Simulation summary

SnSi8C [R3m, No. 160] by PET-MAD-S 1.6 (machine-learned potential) (remark: without LO-TO splitting) → top optical phonon 757 cm-1